{"formula": "gas-phase dissociative electron capture by [AlCl3(thf)] producing Cl⁻ and neutral [AlCl2(thf)]", "case": "thf: tetrahydrofuran", "xc": "CCSD(T)//ωB97X-D3(BJ)", "remark": "not checked against measurements", "thermodynamic threshold energy at 0 K [eV]": 1.87}
{"formula": "short-circuited Mo(110)/Pca2_1-ZrO2(001)/Mo(110) heterostructure", "case": "8 cation planes thick, bcc Mo strained to fit the film, abrupt single-domain model, polarization counted from cubic fluorite, with 1/2 N added for each outermost cation at its top interface, polarized away from the top interface", "xc": "PBEsol on r²SCAN+rVV10 geometries", "remark": "not checked against measurements", "internal electric field along the film normal (positive along the polarization) [MV/cm]": -0.3}
{"formula": "O vacancy with added NH near the interface of amorphous Al2O3 on ZnO(11-20)", "case": "0.5 Å into the amorphous Al2O3 from interface 1", "xc": "TASK", "remark": "one site in one model; a metastable level in HSE06; the glass itself may hold the carrier; the passivant doesn't stay bonded at the defect; its depth differs with its charge; the same calculation in HSE06 missed its lab check", "thermodynamic charge-state transition energy (+2/+1) from the valence band top of ZnO [eV]": 0.52}
{"formula": "unsupported 6-cation-layer Hf0.5Zr0.5O2 (-111) slab cleaved from the monoclinic P21/c phase", "case": "Hf and Zr in alternate planes, with 2 H2O taken up on each face, doped with 1 Si for Hf per 44 Å² cell, dopants in the outermost cation layer at the face with the higher vacuum level before doping", "xc": "PBEsol on r²SCAN+rVV10 geometries", "remark": "not checked against measurements; includes a lasting rearrangement of the host; sensitive to the arrangement of H", "ΔE_vac(doped) − ΔE_vac(undoped), both taken as the originally higher-E_vac face minus the originally lower one [eV]": -0.28}
{"formula": "α-quartz silica", "sg": "P3_221", "case": "boron substituting for silicon neighboring a copper interstitial defect, net spin 1 μB at charge -1 and 0 μB at charge -2, in a metastable form at charge -1", "xc": "HISS", "remark": "it has rearranged away from the named sites; one charge is never the lowest (negative U); this method missed its lab check", "double acceptor level (2-/1-) above E_v [eV]": 5.48, "double acceptor level (2-/1-) below E_c [eV]": 3.49}
{"formula": "Co_5 cluster on TiN(111) with a full O termination in N lattice positions, H on every third O", "case": "lowest form found, unreacted with the surface", "xc": "r²SCAN+rVV10", "remark": "this method missed its lab check; a larger cell may hold a lower, longer shape; rests on an intact structure that is metastable against reacting with the surface; an idealized termination; the reference is hcp Co, though this method puts fcc lower", "formation energy per metal atom (reference: bulk metal) [eV]": 2.12}
{"formula": "oxygen interstitial (O_i) in amorphous In2O3", "case": "at a site where it rests at charge 0 as a peroxide ion, with O bonded to In at 2.21 Å, In at 2.42 Å, and O bonded to In at 2.25 Å, In at 2.32 Å, In at 2.56 Å, Fermi level at the conduction band minimum, against ½O2", "xc": "HSE06 (relaxed in HSE06)", "remark": "a learned potential made the glass; not checked against measurements, and a related check on crystals missed; one site in one model", "defect formation energy, q = 0 [eV]": 0.90, "defect formation energy, q = -1 [eV]": 0.21, "defect formation energy, q = -2 [eV]": -0.82}
{"formula": "amorphous Al2O3 on (-201) β-Ga2O3", "case": "O atom (bonded to 3 Ga at 1.86 to 2.05 Å; 2.1 Å from the defect's centre; 1.6 Å into the β-Ga2O3 from the interface) at an O vacancy (charge +2; 3.1 Å into the β-Ga2O3 from the interface) in a stack", "xc": "HSE06 ΔSCF", "remark": "atoms' shifts narrowly missed their lab check; one small model of the interface; the glass has partly ordered", "ΔE_B(O 1s) relative to the mean line in defect-free β-Ga2O3 [eV]": 0.75}